Computed values

DFT (LDA) predicts that Cu4Al4S4Te3Se in Pm (remark: doubtful: it includes the strain energy of another functional's geometry) has a mixing enthalpy with respect to Ama2 CuAlSTe and Ama2 CuAlSSe of -1.052 meV per atom.